First-principles data

- free-standing θ-Al2O3(001) slab (C2/m) with 6 cation layers, indexed on a 11.8 × 2.9 × 5.6 Å cell, 2×1 cell, with 3 H2O taken up on each face per 34 Å² cell: one-shot HSE06 on r²SCAN+rVV10 orbitals and geometries (remark: not checked against measurements) energy above the bulk α polymorph (corundum, R-3c) plus free H2O at 0 K -24.2 meV per cation, energy of the crystal that it was cut from relative to the bulk α (corundum, R-3c) phase 45.1 meV per cation